{"formula": "trigonal ordered Mg₀.₂₅Zn₀.₇₅O", "sg": "P3m1", "case": "+1% biaxial strain in the (0001) plane, other dimensions held", "xc": "rigid-ion Morse (force field)", "ΔE vs. the undeformed cell [meV per atom]": 2.352, "half-trace of the in-plane stress tensor (compression negative) [GPa]": 3.152}
{"formula": "orthorhombic ordered Sn₀.₇₅Ge₀.₂₅O₂", "sg": "Immm", "case": "+1.5% uniaxial strain along [010]", "xc": "PBE", "ΔE vs. the undeformed cell [meV per atom]": 2.154, "uniaxial tensile stress (negative in compression) [GPa]": 4.083}
{"formula": "matlockite-type BaClF", "case": "+2.4% biaxial strain in the (001) plane", "xc": "PBE", "ΔE vs. the undeformed cell [meV per atom]": 3.880, "half-trace of the in-plane stress tensor (compression negative) [GPa]": 1.147}
{"formula": "trigonal AlGaIn₂N₄", "sg": "P3m1", "case": "-0.8% uniaxial strain along [11-20]", "xc": "GFN1-xTB (tight binding)", "ΔE vs. the undeformed cell [meV per atom]": 0.300, "uniaxial tensile stress (negative in compression) [GPa]": -0.807}
{"formula": "trigonal O₂Ti", "sg": "P3₂21", "case": "+1.6% biaxial strain in the (0001) plane", "xc": "GFN1-xTB (tight binding)", "ΔE vs. the undeformed cell [meV per atom]": 1.605, "half-trace of the in-plane stress tensor (compression negative) [GPa]": 0.948}
{"formula": "trigonal CNTa₄", "sg": "P31m", "case": "-0.5% biaxial strain in the (0001) plane", "xc": "SevenNet-0 (machine-learned potential)", "ΔE vs. the undeformed cell [meV per atom]": 0.726, "half-trace of the in-plane stress tensor (compression negative) [GPa]": -1.664}
{"formula": "orthorhombic ordered Ge₀.₅Si₀.₅O₂", "sg": "Cmmm", "case": "+2% biaxial strain in the (100) plane", "xc": "PBEsol", "ΔE vs. the undeformed cell [meV per atom]": 13.40, "half-trace of the in-plane stress tensor (compression negative) [GPa]": 12.46}
{"formula": "cubic P₄TlY₃Zn", "sg": "P4̄3m", "case": "+0.8% uniaxial strain along [111]", "xc": "SevenNet-0 (machine-learned potential)", "ΔE vs. the undeformed cell [meV per atom]": 0.064, "uniaxial tensile stress (negative in compression) [GPa]": 0.104}
{"formula": "hexagonal Li₂MgPb", "sg": "P6₃/mmc", "case": "+2.4% biaxial strain in the (10-10) plane, other dimensions held", "xc": "PBEsol", "ΔE vs. the undeformed cell [meV per atom]": 4.589, "half-trace of the in-plane stress tensor (compression negative) [GPa]": 1.432}
{"formula": "ordered Zr₀.₅Ti₀.₅S₃", "case": "ultrathin sheet, +1.5% biaxial strain in its plane", "xc": "PBEsol", "ΔE vs. the undeformed cell [meV per atom]": 3.146, "average in-plane stress (tensile positive) [N/m]": 1.848}
{"formula": "rhombohedral Ge₇Si₄Sn₃", "sg": "R3m", "case": "+1.6% biaxial strain in the (0001) plane, other dimensions held", "xc": "PET-MAD-S 1.6 (machine-learned potential)", "ΔE vs. the undeformed cell [meV per atom]": 5.804, "half-trace of the in-plane stress tensor (compression negative) [GPa]": 2.305}
{"formula": "hexagonal MoPtTe₄", "sg": "P6̄m2", "case": "-1% biaxial strain in the (0001) plane", "xc": "rev-vdW-DF2", "remark": "doubtful", "ΔE vs. the undeformed cell [meV per atom]": 1.238}
{"formula": "CuGaSeTe", "sg": "Cc", "case": "-1% biaxial strain in the (100) plane", "xc": "PBE", "ΔE vs. the undeformed cell [meV per atom]": 1.874, "half-trace of the in-plane stress tensor (compression negative) [GPa]": -1.158}
{"formula": "orthorhombic NbS₈Ta₂V", "sg": "Pmmm", "case": "-3% biaxial strain in the (001) plane", "xc": "PET-OMat-S (machine-learned potential)", "ΔE vs. the undeformed cell [meV per atom]": 32.37, "half-trace of the in-plane stress tensor (compression negative) [GPa]": -9.331}
{"formula": "MnNi", "sg": "Amm2", "case": "+2% uniaxial strain along [010]", "xc": "MEAM (force field)", "ΔE vs. the undeformed cell [meV per atom]": 2.372, "uniaxial tensile stress (negative in compression) [GPa]": 3.110}
{"formula": "rhombohedral ordered Sn₀.₁₂₅Si₀.₈₇₅C", "sg": "R3m", "case": "+2.25% shear strain between [11-20] and [1-100]", "xc": "PBEsol", "ΔE vs. the undeformed cell [meV per atom]": 3.084, "shear stress τ [GPa]": 3.952}
{"formula": "orthorhombic ordered Ge₀.₂₅Si₀.₇₅", "sg": "Pmn2₁", "case": "-1.5% biaxial strain in the (001) plane", "xc": "GFN1-xTB (tight binding)", "ΔE vs. the undeformed cell [meV per atom]": 4.106, "half-trace of the in-plane stress tensor (compression negative) [GPa]": -1.979}
{"formula": "monoclinic Cl₄Zr", "sg": "P2/c", "case": "-2% uniaxial strain along [100]", "xc": "PBE+D3(BJ)", "ΔE vs. the undeformed cell [meV per atom]": 0.611, "uniaxial tensile stress (negative in compression) [GPa]": -0.278}
{"formula": "cubic Cs₄S₄Se", "sg": "P4̄3m", "case": "+1.5% biaxial strain in the (111) plane", "xc": "PET-MAD-S 1.6 (machine-learned potential)", "ΔE vs. the undeformed cell [meV per atom]": 1.121, "half-trace of the in-plane stress tensor (compression negative) [GPa]": 0.328}
{"formula": "trigonal Ga₄S₂SeTe", "sg": "P3m1", "case": "+1.5% biaxial strain in the (0001) plane", "xc": "LDA", "ΔE vs. the undeformed cell [meV per atom]": 3.802, "half-trace of the in-plane stress tensor (compression negative) [GPa]": 1.691}
{"formula": "hexagonal Ag₂CoCu", "sg": "P6̄m2", "case": "-0.5% biaxial strain in the (0001) plane", "xc": "PET-OMat-S (machine-learned potential)", "ΔE vs. the undeformed cell [meV per atom]": 0.523, "half-trace of the in-plane stress tensor (compression negative) [GPa]": -1.159}
{"formula": "Pb3Sn3STe5", "sg": "Pmmm", "case": "+1.5% uniaxial strain along [001], other dimensions held", "xc": "r²SCAN", "ΔE vs. the undeformed cell [meV per atom]": 1.766, "uniaxial tensile stress (negative in compression) [GPa]": 1.167}
{"formula": "hexagonal SeTeW", "sg": "P6₃mc", "case": "+1.5% biaxial strain in the (0001) plane", "xc": "PET-OMat-S+D3(BJ) (machine-learned potential)", "ΔE vs. the undeformed cell [meV per atom]": 5.775, "half-trace of the in-plane stress tensor (compression negative) [GPa]": 2.610}
{"formula": "B4P2AsSb", "sg": "Pmm2", "case": "+1% uniaxial strain along [001]", "xc": "r²SCAN", "ΔE vs. the undeformed cell [meV per atom]": 1.091, "uniaxial tensile stress (negative in compression) [GPa]": 2.674}
{"formula": "trigonal Cd₂Sb₂Te₅", "sg": "P3̄m1", "case": "+2.25% uniaxial strain along [11-20]", "xc": "PET-OMat-S+D3(BJ) (machine-learned potential)", "ΔE vs. the undeformed cell [meV per atom]": 2.135, "uniaxial tensile stress (negative in compression) [GPa]": 1.014}
{"formula": "monoclinic Cl₆K₅Rb", "sg": "C2/m", "case": "+2.25% biaxial strain in the (100) plane", "xc": "PET-MAD-S 1.6 (machine-learned potential)", "ΔE vs. the undeformed cell [meV per atom]": 2.721, "half-trace of the in-plane stress tensor (compression negative) [GPa]": 0.603}
{"formula": "γ-AgI", "case": "+3% biaxial strain in the (001) plane", "xc": "PET-OMAD-S (machine-learned potential)", "ΔE vs. the undeformed cell [meV per atom]": 2.718, "half-trace of the in-plane stress tensor (compression negative) [GPa]": 0.423}
{"formula": "h-BN", "sg": "P6₃/mmc", "case": "-4.5% biaxial strain in the (0001) plane", "xc": "PBE+rVV10L", "ΔE vs. the undeformed cell [meV per atom]": 138.5, "half-trace of the in-plane stress tensor (compression negative) [GPa]": -58.50}
{"formula": "CuO₂Sn", "case": "ultrathin sheet, +1.6% uniaxial strain along a shortest lattice vector", "xc": "PBEsol", "ΔE vs. the undeformed cell [meV per atom]": 1.448, "uniaxial membrane stress (negative in compression) [N/m]": 0.939}
{"formula": "trigonal Bi₄GeTe₇", "sg": "P3̄m1", "case": "-1.5% uniaxial strain along [0001], other dimensions held", "xc": "GFN1-xTB (tight binding)", "ΔE vs. the undeformed cell [meV per atom]": 1.884, "uniaxial tensile stress (negative in compression) [GPa]": -1.509}
{"formula": "AuLi2AsTe4", "sg": "P-42m", "case": "-0.8% biaxial strain in the (110) plane", "xc": "SevenNet-0 (machine-learned potential)", "ΔE vs. the undeformed cell [meV per atom]": 0.195, "half-trace of the in-plane stress tensor (compression negative) [GPa]": -0.128}
{"formula": "TlAlSe2", "sg": "I4/mcm", "case": "+2.25% biaxial strain in the (100) plane", "xc": "LDA", "ΔE vs. the undeformed cell [meV per atom]": 6.038, "half-trace of the in-plane stress tensor (compression negative) [GPa]": 1.779}